Au2KO4 (space group I41/a)
functional: r2SCAN meta-GGA
DOS at E_F: 0.32 per eV per atom

Au3Mg5Sr2 (space group Cmc21)
functional: r2SCAN meta-GGA
DOS at E_F: 0.52 per eV per atom

MgFeRhO4 (space group P4122)
functional: r2SCAN+U
first-neighbor distance r(Mg–O): 1.98 Å
first-neighbor distance r(Fe–O): 2.03 Å
first-neighbor distance r(Rh–O): 2.05 Å

Mg5Y4 (space group I4/mmm)
functional: r2SCAN meta-GGA
formation energy from the elements: -0.04 eV per atom

NpCu2Cs3Cl9 (space group C2/m)
functional: r2SCAN+rVV10
E_above_hull: 39 meV atom⁻¹
cohesive energy of the solid: 3.72 eV per atom
volumetric mass density: 4.38 g/cm3
ΔE_f with SOC: -1.895 eV per atom

AgPt (space group P-6m2)
functional: r2SCAN meta-GGA
formation energy from the elements: -0.07 eV per atom

AlAuNiNb (space group P4mm)
functional: r2SCAN meta-GGA
Nb 4d orbital occupancy per atom: 4.3
mean energy of the filled niobium 4d states measured from the Fermi level: -2.26 eV
Ni 3d orbital occupancy per atom: 8.9
mean energy of the filled nickel 3d states measured from the Fermi level: -2.41 eV
Au 5d orbital occupancy per atom: 9.6
mean energy of the filled gold 5d states measured from the Fermi level: -5.61 eV

Ti2MnTe6 (space group C2/m)
functional: r2SCAN+rVV10
first-neighbor distance r(Mn–Te): 2.71 Å
first-neighbor distance r(Ti–Te): 2.75 Å

Ga4Zn3PdBa2 (space group P-4m2)
functional: r2SCAN meta-GGA
volume-normalized absorption cross section of a small nanosphere in water (400–700 nm): 20 μm²/μm³
volume-normalized absorption cross section of a small nanosphere in water (700–1350 nm): 5.1 μm²/μm³

FeTa4As (space group P4/mcc)
functional: r2SCAN meta-GGA
formation energy from the elements: -0.22 eV per atom

Y6C2OSe3 (space group C2/m)
functional: r2SCAN meta-GGA
formation energy from the elements: -1.78 eV per atom

Mg2Pd3Bi2 (space group R3m)
functional: r2SCAN meta-GGA
imaginary part of the interband dielectric function at 3 eV: 14
imaginary part of the interband dielectric function at 5 eV: 6.4

VCrLi2O4 (space group P2/m)
functional: r2SCAN+U
m_e*: 3.40 m₀

HfThN2Se (space group P21/m)
functional: r2SCAN meta-GGA
N 2p orbital occupancy per atom: 4.0
centroid of the occupied N 2p PDOS (E_VBM = 0): -2.31 eV
Se 4p orbital occupancy per atom: 4.7
centroid of the occupied Se 4p PDOS (E_VBM = 0): -1.73 eV

gamma-TeO2
functional: r2SCAN meta-GGA
Te 5s orbital occupancy per atom: 1.4
centroid of the occupied Te 5s PDOS (E_VBM = 0): -8.15 eV
Te 5p orbital occupancy per atom: 1.9
centroid of the occupied Te 5p PDOS (E_VBM = 0): -4.33 eV
O 2p orbital occupancy per atom: 5.0
centroid of the occupied O 2p PDOS (E_VBM = 0): -2.77 eV

Ca2BiO6As (space group Cmc21)
functional: GW (G0W0 from r2SCAN)
computed smallest direct band-gap energy E_g,dir: 5.44 eV
quasiparticle renormalization factor Z at the VBM: 0.79
quasiparticle weight at the conduction band minimum: 0.84
computed band gap including spin-orbit coupling: 5.04 eV
computed min. direct gap (incl. SOC): 5.05 eV